Computed values

r²SCAN gives Zr₆GaTe₂ in P-62m a net magnetic moment of 0.00 μB per atom.